Simulation summary

BLYP gives orthorhombic WCoP (space group Pnma) a density of states within about 0.4 eV of the Fermi level of 0.609 states/eV per atom.
WC gives the neutral titanium vacancy (V_Ti) (6-fold site) in trigonal Ti₄BNS₂ (space group P3̄m1) (32-atom cell) a density of states within about 0.4 eV of the Fermi level of 0.420 states/eV per atom.
PBE gives GaMo₂C MAX phase (space group P6₃/mmc) a density of states within about 0.4 eV of the Fermi level of 0.597 states/eV per atom.
PBE predicts that tetragonal Hf₂CN (space group P4/mmm) has a density of states within about 0.4 eV of the Fermi level of 0.224 states/eV per atom and an energy of mixing from HfN and HfC in the Fm-3m structure of -66.19 meV/atom.
PBEsol gives hexagonal Sn₃Fe₆Si₂Ge (space group P6̄m2) a density of states within about 0.4 eV of the Fermi level of 0.890 states/eV per atom, a spin polarisation near the Fermi level of -50.25 %, a largest spin moment on one atom of 1.407 μB and an energy of mixing from Fe2SnGe and Fe2SnSi in the P-6m2 structure of -14.24 meV/atom.
LDA gives body-centered cubic tantalum a density of states within about 0.4 eV of the Fermi level of 1.258 states/eV per atom.
LDA gives monoclinic W₂MoTa₂HfC₆ (space group Pm) a density of states within about 0.4 eV of the Fermi level of 0.381 states/eV per atom.
r²SCAN gives neutral carbon at an interstitial site (Cᵢ) in monoclinic Mo₄Ti₃ZrSi₈ (space group C2) (32-atom cell) a density of states within about 0.4 eV of the Fermi level of 0.554 states/eV per atom.
PBEsol gives alpha-thorium disilicide a density of states within about 0.4 eV of the Fermi level of 0.681 states/eV per atom.
PBE predicts that lithium-site zinc (Zn_Li) in tetragonal lithium iron arsenide (LiFeAs) (space group P4/nmm) (12.5% Zn) (remark: doubtful) has a density of states within about 0.4 eV of the Fermi level of 0.597 states/eV per atom, a spin polarisation near the Fermi level of -13.64 %, a net spin moment of the cell of 2.915 μB and a largest spin moment on one atom of 1.296 μB.
LDA predicts that aluminum-site zinc (Zn_Al) in trigonal AlWTiC (space group P3̄m1) (25% Zn) has a density of states within about 0.4 eV of the Fermi level of 0.417 states/eV per atom.
PBE+D3(BJ) gives zinc-site tin (Sn_Zn) in cubic ZnLi₃ (space group Fm3̄m) (1 in 8) a density of states within about 0.4 eV of the Fermi level of 0.406 states/eV per atom.
r²SCAN predicts that a neutral Pd-on-Lu antisite in LuPdIn (space group P31m) (27-atom cell) has a density of states within about 0.4 eV of the Fermi level of 0.534 states/eV per atom.
LDA predicts that trigonal Hf₆O (space group P3̄1c) has a density of states within about 0.4 eV of the Fermi level of 0.631 states/eV per atom.
PBE predicts that Bi substituting for Mg in MgCu3S2Se2 (space group P3m1) (1 in 4) has a density of states within about 0.4 eV of the Fermi level of 0.591 states/eV per atom.
PBEsol gives a neutral Al vacancy (next to 7 Al and 5 Ni) in Ni3Al5 (space group C2/m) (32-atom cell) a density of states within about 0.4 eV of the Fermi level of 0.425 states/eV per atom.